Simulation summary

According to HSE06 band edges on the r2SCAN+rVV10 line-up, a short-circuited Mo(110)/Hf0.5Zr0.5O2(001)/Mo(110) capacitor with a polar Pca2_1 film (8 cation planes thick, ordered alloy, bcc Mo strained to fit the film, abrupt single-domain model, polarization counted from cubic fluorite, with 1/2 O added and 1/2 H added for each outermost cation at its top interface, polarized away from the top interface) (remark: this method missed its lab check) has an electron Schottky barrier height with polarization pointing away from the interface of 2.24 eV, a Schottky barrier for electrons ΦBn (P toward the contact) of 1.84 eV, a p-type Schottky barrier with polarisation pointing away from the interface of 3.51 eV and a hole Schottky barrier height with polarization pointing toward the interface of 3.92 eV. According to HSE06 on r2SCAN geometries, an O atom (bonded to 1 In and 2 Ga; 2.86 Å from the defect) at interstitial H (charge -1; as H on metal; nearest metals Zn at 1.6 Å, Zn at 1.7 Å, Ga at 3.0 Å, In at 3.1 Å and Zn at 3.1 Å) in low-density a-InGaZnO4 model with ρ = 5.24 g·cm⁻³ (remark: such values missed their lab check; a learned potential made the glass; usually not the lowest form at this charge; includes a lasting rearrangement of the glass) has a C_Q (e²qQ/h) of ¹⁷O of 6.17 MHz. According to scalar-relativistic Hartree-Fock, a pair of neutral C and In atoms in vacuum (lowest electronic state found, head-on collision, by centre-of-mass energy) (remark: not checked against measurements) has a closest-approach distance at 1000 eV of 0.4222 angstrom and a closest-approach distance at 3000 eV of 0.2696 angstrom. At the r2SCAN level, LuAgSn (No. 186) (r2SCAN structure) shows an areal ballistic conductance for transport normal to the (0001) plane of 0.0836 ×10¹⁵ S/m², an areal ballistic conductance for transport normal to the (10-10) plane of 0.136 ×10¹⁵ S/m², an areal ballistic conductance for transport normal to the (11-20) plane of 0.140 ×10¹⁵ S/m² and an areal ballistic conductance for transport normal to the (10-11) plane of 0.127 ×10¹⁵ S/m². According to r2SCAN, substitutional C on the O site adjacent to substitutional C on the O site in corundum (Al2O3) (charge -1, C1 symmetry, atom: the other of the defect's two C, with 1 C and 4 Al as neighbours) has a single-atom spring constant k_max along the stiffest direction with all other atoms clamped of 36.3 eV/Å², a self-force constant along the middle principal axis with the rest of the lattice frozen of 25.0 eV/Å² and a smallest eigenvalue of the on-site force-constant matrix with all other atoms held fixed of 15.7 eV/Å². At the ωB97M-V/SMD//B3LYP-D4 level, the Ge–N bond-breaking step in wet etching of surface-oxidized germanium nitride by aqueous H2O2 (Ge(OH)3-NHGe(OH)3 cluster, no O–O scission) (3 further explicit waters, etchant at 1 mol/L, associative path) (remark: this method missed its lab check) shows a relative electronic energy of the product complex (separated reactants set to zero) of -59.5 kJ/mol. At the r2SCAN+rVV10 level, La-doped monoclinic Hf0.5Zr0.5O2 (P21/c) with La on 6.25% of cation sites and charge-compensating vacancies on 1.56% of O sites (clamped to the polar phase's (001) plane at +1% biaxial strain, in its own lowest orientation, one quasi-random Hf15Zr15La2O63 cell) shows an effective coordination number of oxygen of 3.4 and an average bond length lav of O of 2.148 angstrom. At the ωB97M-V//ωB97X-D3(BJ) level, the gas-phase dissociation In(MeCp)Me⁻ (rearranged) → InMe + MeCp⁻ (remark: not checked against measurements) shows an energy change on dissociation at 0 K of 1.23 eV.